First-principles data

Calculations on a neutral vacancy on the gallium sublattice (V_Ga) (site 4 of 5) in Ga5AlP3Sb3 [Pmm2] (calculated in a cell of 24 atoms) with HSE yield a theoretical gap between the highest occupied and lowest unoccupied levels of 0.000 eV.
Calculations on a germanium dopant on an arsenic site (Ge_As) in In3AsS3 [P1] (1 in every 4 substituted) with vdW-DF-cx yield a theoretical gap between the highest occupied and lowest unoccupied levels of 0.000 eV.
Calculations on a neutral F vacancy (site 3 of 3) in CaCoF5 [C2/c] (28-atom cell) with SOGGA (remark: not the ground state) yield a theoretical gap between the highest occupied and lowest unoccupied levels of 0.000 eV.
With r²SCAN, we obtain for a rhodium dopant on an indium site (Rh_In) in chalcopyrite CuInSe2 [I-42d] (1 in every 8 substituted) a theoretical gap between the highest occupied and lowest unoccupied levels of 0.000 eV.
With r²SCAN, we obtain for Ga4NP2As [Cm] a theoretical gap between the highest occupied and lowest unoccupied levels of 0.000 eV.
Calculations on Sb substituting for Sn in CaSnP2O8 [C2/m] (1 in 4) with DD-r²SCANH yield a theoretical gap between the highest occupied and lowest unoccupied levels of 3.126 eV, a cell spin magnetic moment of 1 μB and a largest atomic spin magnetic moment of 0.253 μB.
Calculations on a neutral native silicon interstitial (Si_i) in Si5C3 [I-42m] (calculated in a cell of 32 atoms) with r²SCAN+rVV10 yield a theoretical gap between the highest occupied and lowest unoccupied levels of 0.000 eV.
Calculations on Pb5Sn2Se6Te [P1] with GGA-PBEsol yield a theoretical gap between the highest occupied and lowest unoccupied levels of 0.020 eV.
With DFT-LDA, we obtain for a neutral vacancy on the oxygen sublattice (V_O) (site 1 of 4) in HfTiGe2O8 [Imm2] (calculated in a cell of 24 atoms) a theoretical gap between the highest occupied and lowest unoccupied levels of 0.058 eV.
Calculations on a tungsten dopant on a germanium site (W_Ge) in Ge2N2O [Cm] (1 in every 12 substituted) with HISS yield a theoretical gap between the highest occupied and lowest unoccupied levels of 2.591 eV, a cell spin magnetic moment of 2 μB and a largest atomic spin magnetic moment of 0.891 μB.
With r²SCAN+rVV10, we obtain for a neutral vacancy on the arsenic sublattice (V_As) (site 1 of 4) in In2GaAs2Sb [Pmm2] (calculated in a cell of 24 atoms) a theoretical gap between the highest occupied and lowest unoccupied levels of 0.000 eV.
Calculations on Hf4S2Se5Te [Pm] with GGA-PBEsol yield a theoretical gap between the highest occupied and lowest unoccupied levels of 0.000 eV.
Calculations on Pb substituting for Al (site 2 of 4) in Ga2Al4AsSb5 [P3m1] (1 in 16) with HSE yield a theoretical gap between the highest occupied and lowest unoccupied levels of 0.000 eV.
With DFT-LDA, we obtain for an indium dopant on a lead site (In_Pb) (site 3 of 3) in Pb3CdS2Te2 [Pm] (In doping level: 8.33%) a theoretical gap between the highest occupied and lowest unoccupied levels of 0.000 eV.
Calculations on Hg2ZnSeTe2 [P3m1] with optB88-vdW yield a theoretical gap between the highest occupied and lowest unoccupied levels of 0.000 eV.
With DD-r²SCANH, we obtain for a neutral vacancy on the oxygen sublattice (V_O) (site 2 of 4) in NaNbO3 (phase Q) (calculated in a cell of 40 atoms) a theoretical gap between the highest occupied and lowest unoccupied levels of 0.000 eV and a largest atomic spin magnetic moment of 0.000 μB.